Simulation summary

## AuPd3Sb6Te2 (R-3, No. 148)
r2SCAN meta-GGA results
elastic tensor component C15: 0.6 GPa

## AlPrPt (Pnma, No. 62)
r2SCAN meta-GGA results
elastic tensor component C44: 51.9 GPa
elastic tensor component C55: 23.2 GPa
elastic tensor component C66: 30.8 GPa

## beta-sodium vanadyl phosphate
r2SCAN+U results
elastic tensor component C11: 103 GPa
elastic tensor component C12: 57.1 GPa
elastic tensor component C13: 77.4 GPa
elastic tensor component C22: 270 GPa
elastic tensor component C23: 72.4 GPa
elastic tensor component C33: 173 GPa

## Ba2Ge2Sn3 (C2/m, No. 12)
r2SCAN meta-GGA results
elastic tensor component C46: -1.1 GPa